{"formula": "Ag2Au2SnSb", "sg": "P4mm, No. 99", "xc": "HISS+SOC", "density of states within about 0.2 eV of the Fermi level [states/eV per atom]": 0.244}